Simulation summary

r2SCAN gives Ca₅ZnO₆ (P6̄m2, No. 187) an electron effective mass of 0.49 m_e.
r2SCAN gives GeSi₂N₄ (R3m, No. 160) an electron effective mass of 0.37 m_e.
PBEsol predicts that t-ZrO₂ has an electron effective mass of 0.75 m_e.
r2SCAN+D3(BJ) gives In2SeS (P-6m2) an electron effective mass of 0.15 m_e.
WC gives Ba2TiPbO6 (Fm-3m) an electron effective mass of 0.36 m_e.
r2SCAN predicts that ordered ScIn₀.₅Ga₀.₅O₃ (Cm, No. 8) (-0.75% uniaxial strain along [010]) has an electron effective mass of 0.47 m_e.
PBE gives ordered Hf₀.₂₅Zr₀.₇₅O₂ (P4̄m2, No. 115) (-4.5% biaxial strain in the (001) plane, other dimensions held) an electron effective mass of 0.96 m_e.
PBEsol gives Li2PbWO6 (P4/m) (remark: doubtful: the gap is so narrow that the bands may be inverted) an electron effective mass of 0.20 m_e.
mBJ predicts that AgScSSe (Cc, No. 9) has an electron effective mass of 1.15 m_e.
PBEsol+D3 predicts that Ga4Se3S (P-6m2) has an electron effective mass of 0.15 m_e.
PBE+D3(BJ) predicts that MoSSe (P3m1, No. 156) (+1.5% biaxial strain in the (0001) plane, other dimensions held) has an electron effective mass of 0.60 m_e.
optB86b-vdW gives BaMgSTe (R3m) (remark: doubtful) an electron effective mass of 0.45 m_e.
PBE predicts that wurtzite BP (P6₃mc, No. 186) (+0.5% biaxial strain in the (0001) plane) (remark: doubtful) has an electron effective mass of 0.36 m_e. Experimentally, unstrained BP (zincblende, F-43m) has an electron mass of 0.67 m_e (300 K).
PBE+D3(BJ) predicts that ordered AlSe₀.₇₅S₀.₂₅ (P3m1, No. 156) has an electron effective mass of 0.76 m_e.
PBEsol gives ZnIn₂S₄ (Ama2, No. 40) an electron effective mass of 0.17 m_e.
PBE+D2 predicts that Sc₂Ge₂S₅ (P3̄m1, No. 164) has an electron effective mass of 0.37 m_e.